At the HSE06 on r2SCAN+rVV10 geometries level, zinc blende GaN co-doped with 4.17% Sr and 4.17% Sn on the cation sites (no applied stress, one SQS realization with cell contents Ga44Sr2Sn2N48) (remark: not checked against measurements) shows an energy relative to the wurtzite phase of 36.4 meV per formula unit.